{"formula": "K2HgGeSe4", "sg": "I-42m, No. 121", "xc": "hybrid DFT (HSE06)", "theoretical Eg [eV]": 2.37}
{"formula": "HfTiFe", "sg": "Imma, No. 74", "xc": "DFT (r2SCAN)", "theoretical Eg [eV]": 0.00}
{"formula": "Ca2TaMoO6", "sg": "P21/m, No. 11", "xc": "hybrid DFT (HSE06)", "theoretical Eg [eV]": 2.35}
{"formula": "NaCr3S5", "sg": "C2/m", "xc": "hybrid DFT (HSE06)", "theoretical Eg [eV]": 2.10}
{"formula": "Yb2RuOsO6", "sg": "C2/m, No. 12", "xc": "hybrid DFT (HSE06)", "theoretical Eg [eV]": 0.48}
{"formula": "Fe2Ni8Ge", "sg": "C2/m", "xc": "hybrid DFT (HSE06)", "theoretical Eg [eV]": 0.00}
{"formula": "Ba2Ca2Sb2O", "sg": "I4/mmm, No. 139", "xc": "r2SCAN+rVV10", "theoretical Eg [eV]": 0.69}
{"formula": "CsPtCuH6", "sg": "P312, No. 149", "xc": "DFT (r2SCAN)", "theoretical Eg [eV]": 1.52}